Formula & Space group & Case & Functional & Result \\
\hline
CaCu5-type lanthanum pentanickel & - & (10$\bar{1}$1) surface plane, top layer Ni, then Ni and Ni and, on the other side, top layer LaNi$_{2}$, then Ni & DFT-r2SCAN & mean surface energy 1.95 J/m²; mean tensile surface stress averaged over directions 1.8 N/m \\
SrNiRuO$_{6}$ (strontium nickel ruthenium oxide) & C2, monoclinic & (001) surface plane, top layer a half layer of Sr, then 3 O & r²SCAN+U & moment within spheres of topmost atoms (Ru) 0.90 μB \\